Calculations on Al substituting for Co (site 2 of 2) in Co3Ni2Si10 (space group C2/m) (1 in 6) with LDA (remark: doubtful: it includes the strain energy of another functional's geometry) yield a substitutional energy of 3.50 eV.
Calculations on HfZr2In3C6 (space group Pm, #6) with rev-vdW-DF2 (remark: doubtful: it includes the strain energy of another functional's geometry) yield a formation energy of 0.36 eV atom⁻¹.
With PBEsol, we obtain for Ga3Al2P4As (space group Cm, #8) a calculated max. energy gap near EF of 1.346 eV and a calculated energy separation between the highest filled and lowest empty states of 1.346 eV.
Calculations on the Bi_Te defect in ReTe2 (space group Pa-3, #205) (12.5% Bi) with PBEsol yield a lattice constant a of 6.505 Å, an avg. dopant–NN distance (4 neighbors) of 2.916 Å and a relative change in volume per atom of 1.088 %.
With r2SCAN+D3(BJ), we obtain for the Sb_Se defect in 1T-HfSe2 (space group P-3m1, #164) (1 in 18) a lattice constant a of 3.754 Å, a cell parameter along the c axis of 6.181 Å, an avg. dopant–NN distance (3 neighbors) of 2.877 Å and a relative change in volume per atom of -0.620 %.
With PBEsol, we obtain for the Ge_Si defect (site 5 of 6) in HfTiSi2 (space group Cm, #8) (12.5% Ge) a lattice constant a of 13.36 Å, a cell length b of 7.401 Å, a cell parameter along the c axis of 5.112 Å, an avg. dopant–NN distance (9 neighbors) of 2.647 Å and a relative change in volume per atom of 0.842 %.
Calculations on a (001) film of Zr2Ag (about 12 Å thick, with Ti for the outermost Zr) with WC yield a work function φ of 3.15 eV.
With HSE06@PBE, we obtain for the (10-10) surface of wurtzite GaN (space group P63mc) (5.6 Å film) an ionisation energy of 6.58 eV. Experiment gives GaN (P63mc) an ionisation energy of 7.5 eV (p-type; sum of electron affinity and band gap).
Calculations on C substituting for N in In2NAs (space group R3m) (under -2% of biaxial strain in the (0001) plane (on the ordered crystal's own axes), 1 in 7) with PBE+D3(BJ) (remark: doubtful: it includes the strain energy of another functional's geometry) yield a substitutional energy of 1.46 eV.
With PBE, we obtain for cubic NiO (remark: not the ground state) a lattice constant a of 4.213 Å. As measured, it has a = 4.177 Å (undoped).
Calculations on the neutral Ni_Te defect in CoNi2TeO6 (space group R3, #146) (40-atom cell) with PBE (remark: doubtful) yield an average outward displacement of the defect's nearest neighbors of -0.019 Å and a largest displacement magnitude among host-lattice atoms of 0.278 Å.
Calculations on NaAg3Ge2S6 (space group P1, #1) with rSCAN (remark: doubtful: it includes the strain energy of another functional's geometry) yield an Ag2GeS3–Na2GeS3 mixing energy (Cmc21 endmembers as reference) of 6.692 meV per atom.